CoSn2 (space group Fm-3m), +1% biaxial strain in the (001) plane, other dimensions held by r²SCAN+rVV10+SOC -> theoretical band gap 0.00 eV
K2PdO3 (space group C2/m) by BLYP -> theoretical band gap 0.60 eV